compound, system, functional, remark, result
initially adsorbate-free Al(110) slab with F added at an areal density of 17.8 nm⁻², "recoil ejection of F from the surface, primary knock-on atom F in the topmost position, 2 F–Al bonds to the slab, directed along the normal toward vacuum, 0.90 nm² cell, 0 K", r²SCAN, this method missed its lab check on differences between elements' cohesive energies, frozen-atom removal energy (to take neutral F far away with every atom frozen) 7.97 eV
"aminated monoclinic HfO2(001), with 3.8 bridging NH2 and 3.8 bridging OH per nm², then modified (added HCl: 5.7 per nm²)", "recoil ejection of NH4 from the surface, kick along the outward normal to the group NH4 as a whole, which has no covalent bonds to the surface and whose N lies 0.54 Å below the highest atom, 1.06 nm² cell at 0 K", PBEsol on r²SCAN geometries, "not checked against measurements; it's an ion on the surface but leaves neutral, so this includes moving an electron", frozen-atom removal energy (to take neutral NH4 far away with every atom frozen) 5.43 eV